Calculated properties

Crystal, Symmetry, Case, Functional, Result
AgCuHgGeS₄, #82, "point defect Ni(Cu), 1 of 4 replaced", PBEsol, substitution energy E_sub 0.46 eV
defect chalcopyrite ZnGa₂Se₄, -, "point defect Bi(Zn), 1 of 5 replaced", PBEsol, net μ_spin per cell 0.926 μ_B; largest local magnetic moment (spin contribution) 0.197 μ_B